Calculated properties

transition-state theory on HSE06-D3(BJ)//r2SCAN+rVV10 run on β-Si3N4(0001) slab with 6.0 NH2 and 6.0 NH surface sites per nm², reaction N-SiHCl2* + N → N-SiCl2* + NH (hydrogen abstraction by a radical; following N-H* + SiHCl3 → N-SiHCl2* + HCl; the grafted Si is bonded to one NH of the surface), 1.50 nm² cell (remark: not checked against measurements) finished: log_10 r for barrier crossing from the gas phase (r in s⁻¹ per unoccupied site, p = 1 Torr, T = 100 °C) = 0.7, log_10 r for barrier crossing from the gas phase (r in s⁻¹ per unoccupied site, p = 1 Torr, T = 200 °C) = 1.6, log_10 r for barrier crossing from the gas phase (r in s⁻¹ per unoccupied site, p = 1 Torr, T = 300 °C) = 2.2, log_10 r for barrier crossing from the gas phase (r in s⁻¹ per unoccupied site, p = 1 Torr, T = 400 °C) = 2.7
transition-state theory on RPBE//r2SCAN+rVV10 run on m-HfO2(001), clean surface, etch step CH2F2(g) → CH2F (on 1 Hf and 1 O) + F (on 2 Hf), with the surface's Hf-O parted (CH2F2 breaking its C-F bond), 1.06 nm² cell (remark: not checked against measurements; the surface is metastable, as it has a lower form) finished: log10 of the pseudo-first-order rate constant in s⁻¹ per free site, from the gas at 1 Torr and 25 °C = -18.5, log10 of the pseudo-first-order rate constant in s⁻¹ per free site, from the gas at 1 Torr and 250 °C = -10.0, log10 of the pseudo-first-order rate constant in s⁻¹ per free site, from the gas at 1 Torr and 600 °C = -5.2
transition-state theory on rev-vdW-DF2//r2SCAN+rVV10 run on Ge(100)-(2×1) with 0.5 ML SH and 0.5 ML H, one of each per dimer, every SH on the same side of the dimer row, reaction S-H* + AlMe3 → S-AlMe2* + CH4 (first ligand exchange), 1.28 nm² cell (remark: r2SCAN+rVV10 missed its lab check on barriers) finished: lg(r/s⁻¹) per free surface site, gas → TS, 1 Torr, 100 °C = 1.5, lg(r/s⁻¹) per free surface site, gas → TS, 1 Torr, 200 °C = 1.0, lg(r/s⁻¹) per free surface site, gas → TS, 1 Torr, 300 °C = 0.7, lg(r/s⁻¹) per free surface site, gas → TS, 1 Torr, 400 °C = 0.6, lg(k/s⁻¹), adsorbed state → TS, at 100 °C = 6.2, lg(k/s⁻¹), adsorbed state → TS, at 200 °C = 7.6
transition-state theory on HSE06-D3(BJ)//r2SCAN+rVV10 run on 2×2 Al-adatom reconstruction of clean AlN(0001), reaction Si2H6(g) → SiH3* + SiH3* (dissociative adsorption; SiH3 goes to the Al adatom and SiH3 to the Al rest atom) at an adatom and the nearest rest atom (bare Al and bare Al), 1.00 nm² cell (remark: r2SCAN+rVV10 missed its lab check on barriers; one fragment hasn't reached its own site; the saddle may be that of another motion) finished: log_10 r for barrier crossing from the gas phase (r in s⁻¹ per unoccupied site, p = 1 Torr, T = 1350 °C) = 4.4, log_10 r for barrier crossing from the gas phase (r in s⁻¹ per unoccupied site, p = 1 Torr, T = 1600 °C) = 4.1, log10(kf/s⁻¹) at 1100 °C starting from the adsorbed pre-reaction complex = 11.6, log10(kf/s⁻¹) at 1350 °C starting from the adsorbed pre-reaction complex = 11.7, log10(kf/s⁻¹) at 1600 °C starting from the adsorbed pre-reaction complex = 11.8
transition-state theory on rev-vdW-DF2//r2SCAN+rVV10 run on (101) face of α-cristobalite (SiO2) bearing 4.9 single silanols (≡Si–OH) per square nanometre, reaction O-Zr(MeCp)2(OMe)* + NH3 → O-Zr(MeCp)2(NH2)* + MeOH (co-reactant's ligand exchange; following O-H* + Zr(MeCp)2Me(OMe) → O-Zr(MeCp)2(OMe)* + CH4; the grafted Zr is bonded to one O of the surface), 1.63 nm² cell (remark: r2SCAN+rVV10 missed its lab check on barriers; the products lie above the transition state) finished: log_10 r for barrier crossing from the gas phase (r in s⁻¹ per unoccupied site, p = 1 Torr, T = 100 °C) = -0.4, log_10 r for barrier crossing from the gas phase (r in s⁻¹ per unoccupied site, p = 1 Torr, T = 200 °C) = 0.1, log_10 r for barrier crossing from the gas phase (r in s⁻¹ per unoccupied site, p = 1 Torr, T = 300 °C) = 0.5, log_10 r for barrier crossing from the gas phase (r in s⁻¹ per unoccupied site, p = 1 Torr, T = 400 °C) = 0.8, log10(kf/s⁻¹) at 100 °C starting from the adsorbed pre-reaction complex = 3.3, log10(kf/s⁻¹) at 200 °C starting from the adsorbed pre-reaction complex = 5.2
transition-state theory on ωB97M-V//r2SCAN+rVV10 run on MgF2 (110) surface, ligand transfer F* + SiHCl(CH3)2 → H* + SiFCl(CH3)2, which hands H to a top Mg atom (originally bonded to 5 F), 1.58 nm² cell (remark: r2SCAN+rVV10 missed its lab check on barriers; a lower path may exist; the barrier may be largely the molecule's release from another site; the products lie above the transition state) finished: log10 of the pseudo-first-order rate constant in s⁻¹ per free site, from the gas at 1 Torr and 150 °C = -7.0, log10 of the pseudo-first-order rate constant in s⁻¹ per free site, from the gas at 1 Torr and 250 °C = -5.6, log10 of the pseudo-first-order rate constant in s⁻¹ per free site, from the gas at 1 Torr and 350 °C = -4.6, log10 of the rate coefficient in s⁻¹ for crossing the activation barrier from the adsorbed state, 150 °C = -6.0, log10 of the rate coefficient in s⁻¹ for crossing the activation barrier from the adsorbed state, 250 °C = -2.6, log10 of the rate coefficient in s⁻¹ for crossing the activation barrier from the adsorbed state, 350 °C = -0.3
transition-state theory on HSE06-D3(BJ)//r2SCAN+rVV10 run on otherwise bare InSb(110), reaction H2(g) + CH3* → H* + CH4(g) (exchange with a surface group; the molecule's H atom bonds to the surface group's C atom, and the rest of the molecule stays on the surface) at a surface In atom, a neighbouring Sb bears H, 1.80 nm² cell (remark: not checked against measurements) finished: lg(r/s⁻¹) per free surface site, gas → TS, 1 Torr, 300 °C = -8.4, lg(r/s⁻¹) per free surface site, gas → TS, 1 Torr, 400 °C = -6.7, lg(r/s⁻¹) per free surface site, gas → TS, 1 Torr, 500 °C = -5.5
transition-state theory on rev-vdW-DF2//r2SCAN+rVV10 run on bare tetragonal W2N(001), of the β-Mo2N type, etch step HF(g) → F (on 1 W) + H (on 1 N) (HF splitting its H-F bond, starting over W and N), 1.46 nm² cell (remark: not checked against measurements; its electronic state is in doubt; the surface is metastable, as it has a lower form) finished: log10 of the pseudo-first-order rate constant in s⁻¹ per free site, from the gas at 1 Torr and 600 °C = 4.6, log10 of the rate coefficient in s⁻¹ for crossing the activation barrier from the adsorbed state, 25 °C = 9.8, log10 of the rate coefficient in s⁻¹ for crossing the activation barrier from the adsorbed state, 250 °C = 10.9, log10 of the rate coefficient in s⁻¹ for crossing the activation barrier from the adsorbed state, 600 °C = 11.5
transition-state theory on r2SCAN+rVV10 run on otherwise clean InP(111)A (2×2), reaction H2(g) + CH3* → H* + CH4(g) (exchange with a surface group; the molecule's H atom bonds to the surface group's C atom, and the rest of the molecule stays on the surface) at a surface In atom, a neighbouring P bears H, 1.80 nm² cell (remark: not checked against measurements) finished: lg(r/s⁻¹) per free surface site, gas → TS, 1 Torr, 400 °C = -5.5, lg(r/s⁻¹) per free surface site, gas → TS, 1 Torr, 550 °C = -3.9, lg(r/s⁻¹) per free surface site, gas → TS, 1 Torr, 700 °C = -2.8
transition-state theory on HSE06-D3(BJ)//r2SCAN+rVV10 run on H-covered InN(0001), reaction AlCl3(g) + H* → AlCl2* + HCl(g) (exchange with a surface group; the molecule's Cl atom bonds to the surface group's H atom, and the rest of the molecule stays on the surface) at a surface In atom, H on three top atoms in four, 1.30 nm² cell (remark: not checked against measurements) finished: lg(r/s⁻¹) per free surface site, gas → TS, 1 Torr, 550 °C = 2.1, lg(r/s⁻¹) per free surface site, gas → TS, 1 Torr, 700 °C = 2.1, lg(k/s⁻¹), adsorbed state → TS, at 400 °C = 0.5, lg(k/s⁻¹), adsorbed state → TS, at 550 °C = 2.7, lg(k/s⁻¹), adsorbed state → TS, at 700 °C = 4.3
transition-state theory on r2SCAN+rVV10 run on H-terminated Si(110) (one H per surface Si atom), etch step (*Si)(*SiH)2Si• + CH2F2(g) → (*Si)(*SiH)2SiF + CH2F(g) (the dangling bond taking F from CH2F2), 1.25 nm² cell (remark: this method missed its lab check on barriers; semilocal DFT tends to lower or remove radicals' barriers) finished: common logarithm of the rate in s⁻¹ per empty site for crossing the barrier from the gas at 1 Torr and 25 °C = -10.3, common logarithm of the rate in s⁻¹ per empty site for crossing the barrier from the gas at 1 Torr and 250 °C = -4.6, common logarithm of the rate in s⁻¹ per empty site for crossing the barrier from the gas at 1 Torr and 600 °C = -1.3, log₁₀[k(25 °C)/s⁻¹] for reaction from the adsorbed complex = -2.3, log₁₀[k(250 °C)/s⁻¹] for reaction from the adsorbed complex = 4.0
transition-state theory on rev-vdW-DF2//r2SCAN+rVV10 run on adsorbate-free InAs(110), reaction AlMe3 → AlMe2* + Me* (dissociative adsorption), 1.57 nm² cell (remark: r2SCAN+rVV10 missed its lab check on barriers) finished: lg(r/s⁻¹) per free surface site, gas → TS, 1 Torr, 100 °C = 4.8, lg(r/s⁻¹) per free surface site, gas → TS, 1 Torr, 200 °C = 3.7, lg(r/s⁻¹) per free surface site, gas → TS, 1 Torr, 300 °C = 3.0, lg(r/s⁻¹) per free surface site, gas → TS, 1 Torr, 400 °C = 2.6, lg(k/s⁻¹), adsorbed state → TS, at 100 °C = 5.7, lg(k/s⁻¹), adsorbed state → TS, at 200 °C = 7.3
transition-state theory on HSE06-D3(BJ)//r2SCAN+rVV10 run on clean (100) surface of NiO, etch step NF3(g) → F (on 1 Ni) + NF2 (on 1 Ni) (NF3 breaking its N-F bond), 1.38 nm² cell (remark: not checked against measurements; a spin crossing wasn't calculated; no Hubbard U) finished: log10 of the pseudo-first-order rate constant in s⁻¹ per free site, from the gas at 1 Torr and 25 °C = -8.5, log10 of the pseudo-first-order rate constant in s⁻¹ per free site, from the gas at 1 Torr and 250 °C = -4.0, log10 of the pseudo-first-order rate constant in s⁻¹ per free site, from the gas at 1 Torr and 600 °C = -1.4, log10 of the rate coefficient in s⁻¹ for crossing the activation barrier from the adsorbed state, 25 °C = -1.3, log10 of the rate coefficient in s⁻¹ for crossing the activation barrier from the adsorbed state, 250 °C = 4.8, log10 of the rate coefficient in s⁻¹ for crossing the activation barrier from the adsorbed state, 600 °C = 8.1
transition-state theory on HSE06-D3(BJ)//r2SCAN+rVV10 run on MoO3(010) (α phase, bare surface), ligand transfer O* + CH3COCl → O-CO(CH3)* + Cl*, which hands Cl to a top Mo atom (originally bonded to 6 O), 1.29 nm² cell (remark: not checked against measurements; the slab may be too thin) finished: log10 of the pseudo-first-order rate constant in s⁻¹ per free site, from the gas at 1 Torr and 150 °C = -13.6, log10 of the pseudo-first-order rate constant in s⁻¹ per free site, from the gas at 1 Torr and 250 °C = -10.9, log10 of the pseudo-first-order rate constant in s⁻¹ per free site, from the gas at 1 Torr and 350 °C = -9.0, log10 of the rate coefficient in s⁻¹ for crossing the activation barrier from the adsorbed state, 150 °C = -5.4, log10 of the rate coefficient in s⁻¹ for crossing the activation barrier from the adsorbed state, 250 °C = -2.1, log10 of the rate coefficient in s⁻¹ for crossing the activation barrier from the adsorbed state, 350 °C = 0.2
transition-state theory on rev-vdW-DF2//r2SCAN+rVV10 run on Si0.5Ge0.5(100), with OH on each dimer's Si and H on its Ge, on alternate sides of the row, reaction O-H* + TiCl4 → O-TiCl3* + HCl (first ligand exchange), 1.22 nm² cell (remark: r2SCAN+rVV10 missed its lab check on barriers; one random arrangement of the alloy) finished: lg(r/s⁻¹) per free surface site, gas → TS, 1 Torr, 200 °C = 4.3, lg(r/s⁻¹) per free surface site, gas → TS, 1 Torr, 300 °C = 3.7, lg(r/s⁻¹) per free surface site, gas → TS, 1 Torr, 400 °C = 3.4, lg(k/s⁻¹), adsorbed state → TS, at 100 °C = 8.2, lg(k/s⁻¹), adsorbed state → TS, at 200 °C = 9.2, lg(k/s⁻¹), adsorbed state → TS, at 300 °C = 9.9
transition-state theory on rev-vdW-DF2//r2SCAN+rVV10 run on fluorinated wurtzite ZnO(0001) with 5.6 F per nm² in bridging sites, etch step *ZnF + HF(g) → *ZnF-F + H (on 1 O), where F is shared with Zn and Zn (HF splitting its H-F bond), at a site with one Zn that starts bonded to O at 1.93, O at 1.93, O at 1.94 and F at 2.07 Å, 1.08 nm² cell (remark: not checked against measurements; a barrierless path may exist; the polar slab has an unscreened field) finished: common logarithm of the rate in s⁻¹ per empty site for crossing the barrier from the gas at 1 Torr and 250 °C = -0.5, common logarithm of the rate in s⁻¹ per empty site for crossing the barrier from the gas at 1 Torr and 600 °C = 0.9, log₁₀[k(25 °C)/s⁻¹] for reaction from the adsorbed complex = -7.7, log₁₀[k(250 °C)/s⁻¹] for reaction from the adsorbed complex = 1.2, log₁₀[k(600 °C)/s⁻¹] for reaction from the adsorbed complex = 6.0
transition-state theory on ωB97M-V//r2SCAN+rVV10 run on hydroxylated rutile SnO2(110), with 4.7 terminal OH and 4.7 bridging OH per nm², reaction O-H* + SnBr4 → O-SnBr3* + HBr (first ligand exchange), 1.29 nm² cell (remark: r2SCAN+rVV10 missed its lab check on barriers; a lower path may exist; sensitive to the slab's thickness) finished: lg(r/s⁻¹) per free surface site, gas → TS, 1 Torr, 100 °C = -5.8, lg(r/s⁻¹) per free surface site, gas → TS, 1 Torr, 200 °C = -4.6, lg(r/s⁻¹) per free surface site, gas → TS, 1 Torr, 300 °C = -3.7, lg(r/s⁻¹) per free surface site, gas → TS, 1 Torr, 400 °C = -3.1, lg(k/s⁻¹), adsorbed state → TS, at 100 °C = -1.0, lg(k/s⁻¹), adsorbed state → TS, at 200 °C = 1.9
transition-state theory on RPBE//r2SCAN+rVV10 run on clean AlAs(001)-c(4×4)β, reaction SiH4(g) → SiH3* + H* (dissociative adsorption) at the two atoms of one dimer (bare As and bare As), the dimer is the middle one of its block, 1.28 nm² cell (remark: r2SCAN+rVV10 missed its lab check on barriers) finished: log_10 r for barrier crossing from the gas phase (r in s⁻¹ per unoccupied site, p = 1 Torr, T = 400 °C) = -10.0, log_10 r for barrier crossing from the gas phase (r in s⁻¹ per unoccupied site, p = 1 Torr, T = 550 °C) = -7.5, log_10 r for barrier crossing from the gas phase (r in s⁻¹ per unoccupied site, p = 1 Torr, T = 700 °C) = -5.8
transition-state theory on r2SCAN+rVV10 run on amorphous InGaZnO4 with 6.9 OH per nm², reaction O-H* + InCp → O-In* + CpH (first ligand exchange), 1.16 nm² cell (remark: this method missed its lab check on barriers; a higher saddle may lie on the way; one patch of a glass that a learned potential made) finished: log_10 r for barrier crossing from the gas phase (r in s⁻¹ per unoccupied site, p = 1 Torr, T = 300 °C) = 4.3, log_10 r for barrier crossing from the gas phase (r in s⁻¹ per unoccupied site, p = 1 Torr, T = 400 °C) = 3.9, log10(kf/s⁻¹) at 100 °C starting from the adsorbed pre-reaction complex = 4.2, log10(kf/s⁻¹) at 200 °C starting from the adsorbed pre-reaction complex = 6.1, log10(kf/s⁻¹) at 300 °C starting from the adsorbed pre-reaction complex = 7.4, log10(kf/s⁻¹) at 400 °C starting from the adsorbed pre-reaction complex = 8.2
transition-state theory on rev-vdW-DF2//r2SCAN+rVV10 run on HfF4 (100) surface, ligand transfer F* + AlCl(CH3)2 → CH3* + AlFCl(CH3), which hands CH3 to a top Hf atom (originally bonded to 6 F; already with 2 CH3 in place of as many F), 1.52 nm² cell (remark: r2SCAN+rVV10 missed its lab check on barriers; a lower path may exist; the barrier may be largely the molecule's release from another site; the products lie above the transition state) finished: log10 of the pseudo-first-order rate constant in s⁻¹ per free site, from the gas at 1 Torr and 250 °C = -10.3, log10 of the pseudo-first-order rate constant in s⁻¹ per free site, from the gas at 1 Torr and 350 °C = -8.9, log10 of the rate coefficient in s⁻¹ for crossing the activation barrier from the adsorbed state, 150 °C = -13.0, log10 of the rate coefficient in s⁻¹ for crossing the activation barrier from the adsorbed state, 250 °C = -8.3, log10 of the rate coefficient in s⁻¹ for crossing the activation barrier from the adsorbed state, 350 °C = -5.1
transition-state theory on rev-vdW-DF2//r2SCAN+rVV10 run on clean GaAs (110), reaction AsH3(g) → AsH2* + H* (dissociative adsorption; AsH2 goes to the In atom and H to the As atom) at two bonded surface atoms (bare In and bare As), 1.35 nm² cell (remark: r2SCAN+rVV10 missed its lab check on barriers) finished: lg(r/s⁻¹) per free surface site, gas → TS, 1 Torr, 400 °C = -3.1, lg(r/s⁻¹) per free surface site, gas → TS, 1 Torr, 550 °C = -2.0, lg(r/s⁻¹) per free surface site, gas → TS, 1 Torr, 700 °C = -1.2, lg(k/s⁻¹), adsorbed state → TS, at 400 °C = 3.8, lg(k/s⁻¹), adsorbed state → TS, at 550 °C = 5.4, lg(k/s⁻¹), adsorbed state → TS, at 700 °C = 6.5
transition-state theory on RPBE//r2SCAN+rVV10 run on bare Ni(111), etch step CH3F(g) → CH3 (on 3 Ni) + F (on 3 Ni) (CH3F breaking its C-F bond), 0.83 nm² cell (remark: not checked against measurements) finished: log10 of the pseudo-first-order rate constant in s⁻¹ per free site, from the gas at 1 Torr and 25 °C = -21.3, log10 of the pseudo-first-order rate constant in s⁻¹ per free site, from the gas at 1 Torr and 250 °C = -10.5, log10 of the pseudo-first-order rate constant in s⁻¹ per free site, from the gas at 1 Torr and 600 °C = -4.4
transition-state theory on RPBE//r2SCAN+rVV10 run on clean anatase TiO2 (001) slab, etch step CCl4(g) → CCl3 (near the surface, with no covalent bond to it) + Cl (on 1 Ti), with the surface's Ti-O and Ti-O parted, where the CCl3 is held as a cation (CCl4 breaking its C-Cl bond), 1.28 nm² cell (remark: not checked against measurements; the saddle may be that of another motion; the surface is metastable, as it has a lower form) finished: log10 of the pseudo-first-order rate constant in s⁻¹ per free site, from the gas at 1 Torr and 25 °C = -13.3, log10 of the pseudo-first-order rate constant in s⁻¹ per free site, from the gas at 1 Torr and 250 °C = -6.6, log10 of the pseudo-first-order rate constant in s⁻¹ per free site, from the gas at 1 Torr and 600 °C = -3.0
transition-state theory on ωB97M-V//r2SCAN+rVV10 run on zinc-blende ZnS(110), with one H2S for each top Zn, a third of them split into SH and H, reaction S-H* + WF6 → S-WF5* + HF (first ligand exchange), 1.22 nm² cell (remark: r2SCAN+rVV10 missed its lab check on barriers; the reference surface relaxed to a lower form) finished: lg(r/s⁻¹) per free surface site, gas → TS, 1 Torr, 100 °C = -9.6, lg(r/s⁻¹) per free surface site, gas → TS, 1 Torr, 200 °C = -7.5, lg(r/s⁻¹) per free surface site, gas → TS, 1 Torr, 300 °C = -6.1, lg(r/s⁻¹) per free surface site, gas → TS, 1 Torr, 400 °C = -5.0, lg(k/s⁻¹), adsorbed state → TS, at 100 °C = -0.9, lg(k/s⁻¹), adsorbed state → TS, at 200 °C = 2.0
transition-state theory on RPBE//r2SCAN+rVV10 run on otherwise clean GaAs(111)A (2×2), reaction PH3(g) + Cl* → PH2* + HCl(g) (exchange with a surface group; the molecule's H atom bonds to the surface group's Cl atom, and the rest of the molecule stays on the surface) at a surface Ga atom, a neighbouring As bears H, 1.66 nm² cell (remark: not checked against measurements; the saddle may be that of another motion) finished: lg(r/s⁻¹) per free surface site, gas → TS, 1 Torr, 400 °C = -6.5, lg(r/s⁻¹) per free surface site, gas → TS, 1 Torr, 550 °C = -4.6, lg(r/s⁻¹) per free surface site, gas → TS, 1 Torr, 700 °C = -3.3
transition-state theory on ωB97M-V//r2SCAN+rVV10 run on clean GaSb (110), reaction NH3(g) → NH2* + H* (dissociative adsorption; NH2 goes to the Ga atom and H to the Sb atom) at two bonded surface atoms (bare Ga and bare Sb), 1.58 nm² cell (remark: r2SCAN+rVV10 missed its lab check on barriers) finished: lg(r/s⁻¹) per free surface site, gas → TS, 1 Torr, 400 °C = -4.2, lg(r/s⁻¹) per free surface site, gas → TS, 1 Torr, 550 °C = -2.8, lg(r/s⁻¹) per free surface site, gas → TS, 1 Torr, 700 °C = -1.8, lg(k/s⁻¹), adsorbed state → TS, at 400 °C = -2.1, lg(k/s⁻¹), adsorbed state → TS, at 550 °C = 0.7, lg(k/s⁻¹), adsorbed state → TS, at 700 °C = 2.8
transition-state theory on rev-vdW-DF2//r2SCAN+rVV10 run on clean GaAs (110), reaction AsH3(g) → AsH2* + H* (dissociative adsorption; AsH2 goes to the Ga atom and H to the N atom) at two bonded surface atoms (bare Ga and bare N), 1.35 nm² cell (remark: r2SCAN+rVV10 missed its lab check on barriers) finished: lg(r/s⁻¹) per free surface site, gas → TS, 1 Torr, 400 °C = 0.7, lg(r/s⁻¹) per free surface site, gas → TS, 1 Torr, 550 °C = 1.2, lg(r/s⁻¹) per free surface site, gas → TS, 1 Torr, 700 °C = 1.5, lg(k/s⁻¹), adsorbed state → TS, at 400 °C = 7.5, lg(k/s⁻¹), adsorbed state → TS, at 550 °C = 8.4, lg(k/s⁻¹), adsorbed state → TS, at 700 °C = 9.1
transition-state theory on rev-vdW-DF2//r2SCAN+rVV10 run on clean GaAs (110), reaction PH3(g) → PH2* + H* (dissociative adsorption; PH2 goes to the Ga atom and H to the Sb atom) at two bonded surface atoms (bare Ga and bare Sb), 1.35 nm² cell (remark: r2SCAN+rVV10 missed its lab check on barriers) finished: lg(r/s⁻¹) per free surface site, gas → TS, 1 Torr, 400 °C = -2.6, lg(r/s⁻¹) per free surface site, gas → TS, 1 Torr, 550 °C = -1.5, lg(r/s⁻¹) per free surface site, gas → TS, 1 Torr, 700 °C = -0.8, lg(k/s⁻¹), adsorbed state → TS, at 400 °C = 3.3, lg(k/s⁻¹), adsorbed state → TS, at 550 °C = 5.0, lg(k/s⁻¹), adsorbed state → TS, at 700 °C = 6.2
transition-state theory on rev-vdW-DF2//r2SCAN+rVV10 run on β-ZrF4(-111) surface, ligand transfer F* + AlCl(CH3)2 → Cl* + AlF(CH3)2, which hands Cl to a top Zr atom (originally bonded to 6 F), 1.80 nm² cell (remark: r2SCAN+rVV10 missed its lab check on barriers; a barrierless path may exist; a higher saddle may lie on the way; a lower path may exist; the products lie above the transition state) finished: log10 of the pseudo-first-order rate constant in s⁻¹ per free site, from the gas at 1 Torr and 150 °C = 4.3, log10 of the pseudo-first-order rate constant in s⁻¹ per free site, from the gas at 1 Torr and 250 °C = 3.6, log10 of the pseudo-first-order rate constant in s⁻¹ per free site, from the gas at 1 Torr and 350 °C = 3.1, log10 of the rate coefficient in s⁻¹ for crossing the activation barrier from the adsorbed state, 150 °C = 5.9, log10 of the rate coefficient in s⁻¹ for crossing the activation barrier from the adsorbed state, 250 °C = 7.3, log10 of the rate coefficient in s⁻¹ for crossing the activation barrier from the adsorbed state, 350 °C = 8.3
transition-state theory on HSE06-D3(BJ)//r2SCAN+rVV10 run on (001)-oriented tetragonal SrTiO3 with a clean SrO-terminated surface, etch step SF6(g) → 2 F (each on 2 Sr) + SF4 (on 1 Sr), where the SF4 is held only through its F, with no bond from its S to the surface (SF6 breaking its S-F bond), 1.21 nm² cell (remark: not checked against measurements; a spin crossing wasn't calculated) finished: log10 of the pseudo-first-order rate constant in s⁻¹ per free site, from the gas at 1 Torr and 25 °C = -7.7, log10 of the pseudo-first-order rate constant in s⁻¹ per free site, from the gas at 1 Torr and 250 °C = -2.6, log10 of the pseudo-first-order rate constant in s⁻¹ per free site, from the gas at 1 Torr and 600 °C = 0.4, log10 of the rate coefficient in s⁻¹ for crossing the activation barrier from the adsorbed state, 25 °C = -2.1, log10 of the rate coefficient in s⁻¹ for crossing the activation barrier from the adsorbed state, 250 °C = 4.8, log10 of the rate coefficient in s⁻¹ for crossing the activation barrier from the adsorbed state, 600 °C = 8.6